Calculated properties

[r2SCAN+rVV10] ZnSnN2 in Pmc21: heat of formation = -0.1 eV/atom
[r²SCAN] Pd4Pt2AsTe11 in P-3m1, no. 164: heat of formation = -0.3 eV/atom
[r²SCAN] V6MoTc2 in P-3m1, no. 164: heat of formation = -0.3 eV/atom
[r2SCAN+U] Co7PtAs16O48 in C2/m, no. 12: heat of formation = -1.4 eV/atom
[r²SCAN] Ag7Ga8MoTe4S12 in P1, no. 1: heat of formation = -0.5 eV/atom
[r²SCAN] Sc5Ru3 in P6_3/mcm, no. 193: heat of formation = -0.5 eV/atom
[r²SCAN] LaMn7Pt24 in Pm-3m: heat of formation = -0.5 eV/atom
[r2SCAN+rVV10] LiInSeS in P-3m1: heat of formation = -1.0 eV/atom
[r²SCAN] Th4Co2Si5 in Cmmm, no. 65: heat of formation = -0.7 eV/atom
[r²SCAN] LiTiTa2N4 in Pnnm, no. 58, no spin: heat of formation = -1.5 eV/atom
[r2SCAN+rVV10] NiPt2S6 in P-31m, no. 162: heat of formation = -0.4 eV/atom
[r2SCAN+U] MnSn2O6 in P4_2/mnm, no. 136: heat of formation = -1.9 eV/atom
[r2SCAN+U] molybdenum(IV) oxide in Pbcn, no. 60: heat of formation = -2.0 eV/atom [measured: MoO2 (P21/c): formation enthalpy = -588.9 kJ/mol (298 K)]
[r²SCAN] ScRh3Ga2 in P-3m1: heat of formation = -0.9 eV/atom
[r2SCAN+rVV10] Ta3WNS in P4mm, no. 99: heat of formation = -0.7 eV/atom
[r2SCAN+rVV10] Sc18Sn4N17 in R-3m, no. 166: heat of formation = -2.0 eV/atom